Computed values

According to HSE06, Ga on In's site next to N on O's site in bixbyite In2O3 in Ia-3 (charge 0, spin 1/2, on the In site with 6 O at a mean 2.19 Å, about C1 symmetry, nucleus: Ga with 4 O at 1.97 to 2.25 Å and 1 N at 2.00 Å, part of the defect, 2.0 Å from the atom with the most spin) (remark: the isotropic part lacks core polarization) has an isotropic ⁶⁹Ga hyperfine coupling a of -120 MHz and an axial ⁶⁹Ga hyperfine coupling b (A∥ = a + 2b) of -1.26 MHz.

At the RPBE at r2SCAN's lattice level, a N–Si defect pair (N_P–Si_Ga) in zinc-blende GaP in F-43m (charge -1, Cs symmetry, local vibrational mode: the highest of 8, shared by the defect's N and Si) shows a harmonic wavenumber (64-site cell, one k-point) of 791 cm-1.

At the binary-encounter-Bethe (BEB) theory on Hartree-Fock orbitals with an ωB97M-V threshold level, gaseous SiBr(OMe)3 (name: bromotrimethoxysilane) (remark: this method missed its lab check) shows a peak total electron-impact ionization cross section of 18.4 Å².

According to r2SCAN+rVV10, an O atom (in C9H21O3Ti; bonded to C and Ti, and to Hf of the surface) of the adsorbed product of the step O-H* + Ti(OiPr)4 → O-Ti(OiPr)3* + iPrOH on hydroxyl-terminated monoclinic HfO2 (-111) (terminal OH: 2.3 nm⁻², bridging OH: 2.3 nm⁻², H2O: 2.3 nm⁻²) (coverage 0.76 per nm²) (remark: the product may have lower forms) has a bond length O-C of 1.45 Å, a bond length O-Ti of 2.01 Å, a bond length O-Hf (to the surface) of 2.16 Å and a height above the adsorbate-free surface's top heavy atom of 0.2 Å.

At the PBE0-D3(BJ) on r2SCAN+rVV10 geometries level, the reaction Si-O + H2S → Si-SH + H-O of one molecule with one Si-O bond in F-doped silicon oxide (SiOF) with 7 at.% F (amorphous Si36F8O68 model) (at one 1.59 Å bond picked as typical, with the attacked Si bonded to 1 F and 3 O, and the leaving O to 2 Si at an angle of 153° to the bond) (remark: the glass is a bond-switching model) shows a calculated gap of the cell at Γ (before the molecule comes) of 8.41 eV and a calculated gap of the cell at Γ (with the molecule beside it, before it reacts) of 6.16 eV.

According to HSE06 (relaxed in HSE06), chlorine incorporated in place of oxygen in an amorphous In-Ga-O network (In-to-Ga ratio of 1 to 5) (at an O site originally bonded to Ga at 1.85 Å, Ga at 1.90 Å, Ga at 1.91 Å, Fermi level at the conduction band minimum, against ½Cl2 and ½O2) (remark: a learned potential made the glass; not checked against measurements; one site in one model; includes a lasting rearrangement of the glass) has a formation energy (charge +1) of 3.57 eV and a formation energy (charge -1) of 4.52 eV.

At the r2SCAN+rVV10 level, an O vacancy near the interface of amorphous Al2O3 on single-layer WSe2 (3.8 Å into the amorphous Al2O3 from interface 2, at a site bonded to 3 Al, Fermi level at the VBM of monolayer WSe2, against O2 molecules) (remark: one site in one model; not checked against measurements) shows a formation energy (charge +1) of 5.26 eV.

According to HSE06-D3//r2SCAN+rVV10, N2O/α-cristobalite SiO2(101) with 4.9 F nm⁻² (coverage 0.61 per nm², intact) (remark: not checked against measurements) has an adsorption energy (negative if bound) of -0.20 eV.